Crystal & Case & Theory & Substitution energy [eV] \\
\hline
Heusler Cu2InSc & Pt incorporated on the Cu sublattice, 1 of 16 replaced & PBEsol & -1.09 \\